Simulation summary

Within DD-PBE0 on HSE06 geometries, the Be–P complex (Be_{i}–P_{N}) in hexagonal gallium nitride (charge +1, spin 1/2, about Cs symmetry, nucleus: Ga with 4 N at 1.93 to 1.97 Å, 3.88 Å from the atom with the most spin) (remark: this charge is never the stable one) is found to have a nuclear quadrupole coupling constant (NQCC) of gallium-69 of 9.34 MHz and a net unpaired spin inside the atomic Voronoi polyhedron of 0.006 electrons.
Within DD-PBE0 on HSE06 geometries, Se replacing O (Se_{O}) in β-gallium(III) oxide (charge +3, spin 1/2, on the O site with 3 Ga at a mean 1.91 Å, about C1 symmetry, nucleus: Ga with 5 O at 1.88 to 2.02 Å and 1 Se at 2.89 Å, 2.89 Å from the atom with the most spin) (remark: this charge is never the stable one) is found to have a nuclear quadrupole coupling constant (NQCC) of gallium-69 of 19.7 MHz and a net unpaired spin inside the atomic Voronoi polyhedron of 0.004 electrons.